Calculated properties

Si dangling bond (backed by two Si and one O) with added H near the interface of SiO2 on Si0.75Ge0.25(001) strained to Si, 0.8 Å into the Si0.75Ge0.25 from interface 2 / DFT (r2SCAN) (remark: one site in one model; this method missed its lab check) / length of the Si-H bond, charge 0 1.465 Å / harmonic Si-H stretch wavenumber, charge state 0 2342 cm-1 / anharmonic ν(Si-H), q = 0 2285 cm-1 / Si-D stretch frequency in the harmonic approximation, charge state 0 1685 cm-1 / ν_anh(Si-D), charge 0 1655 cm-1
an N vacancy with added H and F near the interface of Si3N4 on Si(001), 0.1 Å into the Si from interface 1 / DFT (r2SCAN) (remark: one site in one model; this method missed its lab check) / length of the Si-H bond, charge +1 1.489 Å / harmonic Si-H stretch wavenumber, charge state +1 2158 cm-1 / anharmonic ν(Si-H), q = +1 2083 cm-1 / Si-D stretch frequency in the harmonic approximation, charge state +1 1553 cm-1 / ν_anh(Si-D), charge +1 1514 cm-1
Ge vacancy with added 4 H near the interface of pseudomorphic Si0.5Ge0.5 on Si(001), 3.5 Å into the Si0.5Ge0.5 from interface 1 / DFT (r2SCAN) (remark: one site in one model; this method missed its lab check) / length of the Si-H bond, charge 0 1.468 Å / harmonic Si-H stretch wavenumber, charge state 0 2302 cm-1 / anharmonic ν(Si-H), q = 0 2227 cm-1 / Si-D stretch frequency in the harmonic approximation, charge state 0 1657 cm-1 / ν_anh(Si-D), charge 0 1618 cm-1
V_O–2H complex near the o-Hf0.5Zr0.5O2(100)/a-SiO2 interface, 5.7 Å into the amorphous SiO2 from interface 1 / DFT (r2SCAN) (remark: one site in one model; this method missed its lab check) / length of the Si-H bond, charge +2 1.469 Å / harmonic Si-H stretch wavenumber, charge state +2 2300 cm-1 / anharmonic ν(Si-H), q = +2 2236 cm-1 / Si-D stretch frequency in the harmonic approximation, charge state +2 1655 cm-1 / ν_anh(Si-D), charge +2 1621 cm-1
missing O atom with H added, near the boundary of amorphous HfO2 on amorphous SiO2, 0.8 Å into the amorphous SiO2 from interface 1 / DFT (r2SCAN) (remark: one site in one model; this method missed its lab check) / length of the Si-H bond, charge +1 1.471 Å / harmonic Si-H stretch wavenumber, charge state +1 2291 cm-1 / anharmonic ν(Si-H), q = +1 2232 cm-1 / Si-D stretch frequency in the harmonic approximation, charge state +1 1648 cm-1 / ν_anh(Si-D), charge +1 1617 cm-1
N substituting for Si, plus added H, near the SiO2/Si(001) interface in structural model 2, 8.3 Å into the Si from interface 1 / DFT (r2SCAN) (remark: one site in one model; the passivant doesn't stay bonded at the defect; this method missed its lab check) / length of the Si-H bond, charge 0 1.471 Å / harmonic Si-H stretch wavenumber, charge state 0 2272 cm-1 / anharmonic ν(Si-H), q = 0 2180 cm-1 / Si-D stretch frequency in the harmonic approximation, charge state 0 1635 cm-1 / ν_anh(Si-D), charge 0 1588 cm-1
O vacancy with added 2 H near the interface of SiO2 on the polar faces of 4H-SiC, 3.1 Å into the amorphous SiO2 from interface 1, the Si face, (0001), of 4H-SiC against SiO2 / DFT (r2SCAN) (remark: one site in one model; its depth differs with its charge; this method missed its lab check) / length of the Si-H bond, charge 0 1.455 Å / harmonic Si-H stretch wavenumber, charge state 0 2369 cm-1 / anharmonic ν(Si-H), q = 0 2305 cm-1 / Si-D stretch frequency in the harmonic approximation, charge state 0 1705 cm-1 / ν_anh(Si-D), charge 0 1671 cm-1